compound  system  method  remark  result
the aqueous cleavage of the Si-O bond of Si(OH)2F-OSiH3 (a cluster model of SiO2) by H3PO4 with H3O⁺  3 further explicit waters, etchant at 1 mol/L, its parts already together, associative path  ωB97M-V/SMD//B3LYP-D4  this method missed its lab check  electronic energy ΔE of the product complex referenced to the free reactants -38.5 kJ/mol
In on Hf's site near the interface of amorphous HfO2 on amorphous In3GaZn2O8  0.7 Å into the amorphous HfO2 from interface 2, at a site bonded to 8 O  HSE06  one site in one model; includes a wider rearrangement of the stack; involves a charge at which the stack's own anions bond to each other; this method missed its lab check; includes rebonding  1D configuration coordinate offset ΔQ, charge states +1/-1 18.0 amu^½ Å
(10-10)-oriented AlN whose outermost Al atoms each carry one NH2 and whose outermost N atoms each carry one H  surface N atom (bonded to 2 H and Al, and to Hf of the adsorbate; donating 2 H bonds to N; 0.1 Å above the adsorbate-free surface's top heavy atom) beside intact adsorbed Hf(NMe2)4, θ = 1.08 nm⁻²  r²SCAN+rVV10  -  length of the N–H bond 1.02 Å; length of the N–Al bond 1.88 Å; N–Hf bond length to the adsorbate 2.64 Å; shortest donated H···N hydrogen-bond length 2.33 Å
the reaction RuCl4* → RuCl3* + Cl* on Ru/Si-terminated CsCl-type RuSi(110) precovered with 4.1 N(CH3)2 per nm²  0.97 nm² cell  rev-vdW-DF2  this method missed its lab check on clean surfaces' barriers; the saddle has no imaginary mode on a rigid slab; the surface itself rearranges; the layer rearranges into a higher form than its reference, and a lower one may exist; any barrier to entering the layer is left out  apparent activation barrier, referenced to the gas-phase reactant -1.18 eV